Computed values

| crystal | case | method | remark | formation energy of the O-rich interface from the stoichiometric one, referenced to O2 at 0 K without correction [eV per O added] |
|---|---|---|---|---|
| a shorted capacitor of polar (Pca21) ZrO2 (001) between Ti-ended TiN(111) electrodes | 8 cation planes thick, rock-salt TiN strained to fit the film, abrupt single-domain model, polarization counted from cubic fluorite, with 1/2 O added for each outermost cation at its top interface, polarized toward the top interface | LDA on r2SCAN+rVV10 geometries | not checked against measurements; includes any change in the interface's reconstruction | -5.97 |
| a shorted capacitor of polar (Pca21) Hf0.5Zr0.5O2 (001) between O-ended IrO2(100) electrodes | 8 cation planes thick, ordered alloy, rutile IrO2 strained to fit the film, abrupt single-domain model, polarization counted from cubic fluorite, with 1 O added for each outermost cation at its top interface, polarized toward the top interface | PBEsol on r2SCAN+rVV10 geometries | not checked against measurements; the reference film became distorted at an interface; includes any change in the interface's reconstruction | -0.33 |